r2SCAN meta-GGA gives Si: the Si(001) surface with 1 Hf, 1 N and 1 H added, and 1 Si removed, structure 02df02 an energy difference ΔE with respect to the starting configuration of -0.49 eV.